Computed values

r²SCAN+rVV10 predicts that siloxane-bridged α-quartz SiO₂(0001) with 0.7 HBr/nm² adsorbed on the bare surface (in-plane supercell area: 1.44 nm2) (remark: a rebuilt layer, which a real surface needn't reach) has a broken back-bond count per simulation cell of 1. r²SCAN+rVV10 predicts that initially clean diamond(100)-(2×1) with symmetric dimers after adsorption of 15.8 H atoms per nm² (in-plane supercell area: 1.01 nm2) (remark: r2SCAN+rVV10's magnetism here may be an artefact) has a broken back-bond count per simulation cell of 0.0. r²SCAN+rVV10 predicts that initially bare Si0.5Ge0.5(100), with buckled dimers (p(2×2)), after adsorbing 8.2 F per nm² (in-plane supercell area: 1.23 nm2) (remark: a rebuilt layer, which a real surface needn't reach; one random arrangement of the alloy) has a broken back-bond count per simulation cell of 12. r²SCAN+rVV10 predicts that N/Al(110) with 13.3 N atoms nm⁻² adsorbed on the originally clean surface (in-plane supercell area: 0.90 nm2) (remark: a rebuilt layer, which a real surface needn't reach) has a broken back-bond count per simulation cell of 36. r²SCAN+rVV10 gives fluorinated wurtzite-type ZnO(101̄0) (restructured, F-bearing) after a surface HF uptake of 1.5 molecules/nm² (in-plane supercell area: 1.34 nm2) (remark: a rebuilt layer, which a real surface needn't reach) a broken back-bond count per simulation cell of 18. r²SCAN+rVV10 gives hydroxyl-terminated anatase TiO₂(001) (4.7 μ1-OH nm⁻²) after HF adsorption at 4.7 nm⁻² (in-plane supercell area: 1.28 nm2) (remark: a rebuilt layer, which a real surface needn't reach) a broken back-bond count per simulation cell of 1. r²SCAN+rVV10 predicts that Si(100)-(2×1), with one H on each dimer atom, after replacing 3.4 H per nm² by I (1.18 nm² cell) has a broken back-bond count per simulation cell of 0.0. r²SCAN+rVV10 gives the AlN(101̄0) surface carrying 4.3 adsorbed chlorine atoms per nm², with no adsorbates beforehand (in-plane supercell area: 0.93 nm2) (remark: a rebuilt layer, which a real surface needn't reach) a broken back-bond count per simulation cell of 4. r²SCAN+rVV10 predicts that an initially pristine (101̄0) surface of β-Si₃N₄ in which 4.5 nitrogen atoms per nm² have each been exchanged for 3 F (in-plane supercell area: 1.32 nm2) (remark: a rebuilt layer, which a real surface needn't reach) has a broken back-bond count per simulation cell of 15. r²SCAN+rVV10 predicts that S/Mo(100) with 5.1 S atoms nm⁻² adsorbed on the originally clean surface (in-plane supercell area: 0.79 nm2) (remark: r2SCAN+rVV10's magnetism here may be an artefact) has a broken back-bond count per simulation cell of 0.0. r²SCAN+rVV10 gives HCl-adsorbed bixbyite In₂O₃(111) (0.6 HCl/nm², initially bare) (in-plane supercell area: 1.78 nm2) a broken back-bond count per simulation cell of 0.0. r²SCAN+rVV10 gives initially bare Cu(111), after adsorbing 18.2 Br per nm² (0.66 nm² cell) (remark: a rebuilt layer, which a real surface needn't reach) a broken back-bond count per simulation cell of 31.